First-principles data

GaN/a-Ti0.9B0.1O1.95 interface by r2SCAN (remark: a learned potential made the glass) -> gate insulator density ρ_ins 2.812 g/cm³, ion-clamped dielectric constant of the insulator 3.910
V5Ir2Pt4 [#55], 193Ir Mössbauer spectrum by r2SCAN -> nuclear quadrupole splitting of Ir -0.97 mm/s, principal EFG component Vzz at the Ir site -5.92 ×10²¹ V/m², Ir quadrupolar asymmetry parameter ηQ 0.62
β-B2O3, O-site S (S_{O}), 4a (0, 0.25, 0.93) by DD-RSH-CAM -> charge-state transition level (2+/1+) referenced to the VBM 1.27 eV
Pt4SeS3 [#115] by HSE06 + SOC -> a-axis Seebeck coefficient αa (undoped, T = 600 K) 49 μV K⁻¹, undoped c-axis Seebeck coefficient at 600 K -970 μV K⁻¹
Cu4Au2Al [#65], 197Au Mössbauer spectrum by r2SCAN -> nuclear quadrupole splitting of Au 2.02 mm/s, principal EFG component Vzz at the Au site 17.3 ×10²¹ V/m², Au quadrupolar asymmetry parameter ηQ 0.79
cubic Cu3TaS4(110) grown on α-BiTaO4(010) by r2SCAN+rVV10 with HSE06 band edges (remark: this method missed its lab check) -> electron barrier from the substrate into the film 0.54 eV
TiAl(101) deposited on KBr(001) by r2SCAN+rVV10 -> interlayer distance at the interface 3.05 angstrom
PbBi4Te7 [#164] by HSE06 + SOC -> relaxation-time-normalized electrical conductivity of the undoped crystal parallel to the c axis at 300 K 0.054 ×10¹⁸ per Ω m s, relaxation-time-normalized electrical conductivity of the undoped crystal parallel to the c axis at 600 K 0.43 ×10¹⁸ per Ω m s
La2Pt15Au2 [#166], 197Au Mössbauer spectrum by r2SCAN -> nuclear quadrupole splitting of Au 1.60 mm/s, principal EFG component Vzz at the Au site 15.1 ×10²¹ V/m², Au quadrupolar asymmetry parameter ηQ 0.00
La2Ir4Sb3As [#115] by r2SCAN -> elastic modulus c11 195 GPa, elastic modulus c12 107 GPa, elastic modulus c13 126 GPa, elastic modulus c33 216 GPa, elastic modulus c44 54.5 GPa, elastic modulus c66 47.7 GPa
trigonal BaMg2Sb2(0001) grown on rhombohedral Ba2BiSbO6(0001) by r2SCAN+rVV10 with HSE06 band edges (remark: this method missed its lab check) -> electron barrier from the substrate into the film 0.07 eV
SrNiN [#123] by r2SCAN -> Ni NQCC (absolute value) 9.87 MHz, position of the highest-frequency peak in the nickel NQR spectrum 4.94 MHz, principal EFG component Vzz at the N site -2.47 ×10²¹ V/m², N quadrupolar asymmetry parameter ηQ 0.00, N NQCC (absolute value) 1.22 MHz, position of the highest-frequency peak in the nitrogen NQR spectrum 0.914 MHz
Y4RuIn3 [P4/mmm] by r2SCAN -> theoretical band gap 0.0 eV
cubic Laves phase MgCu2 by MS2 -> P-wave velocity 5.18 km s⁻¹, shear wave velocity 2.69 km s⁻¹, Debye characteristic temperature 371 K; vs experiment: Debye temperature = 332 K (C15)
Ti4Mo3Ir [#47], 193Ir Mössbauer spectrum by r2SCAN -> nuclear quadrupole splitting of Ir 2.86 mm/s, principal EFG component Vzz at the Ir site 18.3 ×10²¹ V/m², Ir quadrupolar asymmetry parameter ηQ 0.28
Ca2Pd5Au4 [#69], 197Au Mössbauer spectrum by r2SCAN -> nuclear quadrupole splitting of Au -2.07 mm/s, principal EFG component Vzz at the Au site -19.3 ×10²¹ V/m², Au quadrupolar asymmetry parameter ηQ 0.21
Cs2OsCl2F4 [Fmmm] by r2SCAN+rVV10 -> Os NQCC (absolute value) 676 MHz, position of the highest-frequency peak in the osmium NQR spectrum 338 MHz
IrPdPt [#156], 193Ir Mössbauer spectrum by r2SCAN -> nuclear quadrupole splitting of Ir 0.56 mm/s, principal EFG component Vzz at the Ir site 3.60 ×10²¹ V/m², Ir quadrupolar asymmetry parameter ηQ 0.00
KBaMnH6 [F-43m] by r2SCAN -> net magnetization 0.0 μB per atom
Mg3Ir2Ga [#227] by r2SCAN -> Ir NQCC (absolute value) 329 MHz, position of the highest-frequency peak in the iridium NQR spectrum 164 MHz
PdS2/GaSe van der Waals heterostructure by r2SCAN+rVV10 with HSE06 band edges (remark: this method failed a lab check: barrier for holes) -> hole barrier from the bottom layer into the top layer -0.178 eV
Ca2CdOsO6 [#146] by r2SCAN -> principal EFG component Vzz at the Os site 17.9 ×10²¹ V/m², Os quadrupolar asymmetry parameter ηQ 0.00, Os NQCC (absolute value) 371 MHz, position of the highest-frequency peak in the osmium NQR spectrum 186 MHz
VWFe [P4/nmm] by r2SCAN + SOC -> orbital contribution to the W magnetic moment with spins oriented along the c axis 0.005 μB, orbital contribution to the Fe magnetic moment with spins oriented along the c axis 0.056 μB, orbital contribution to the W magnetic moment with spins oriented along the a axis -0.010 μB, orbital contribution to the Fe magnetic moment with spins oriented along the a axis 0.069 μB
Y8RhAu2 [C2/m], 197Au Mössbauer spectrum by r2SCAN -> nuclear quadrupole splitting of Au -2.31 mm/s, principal EFG component Vzz at the Au site -20.6 ×10²¹ V/m², Au quadrupolar asymmetry parameter ηQ 0.59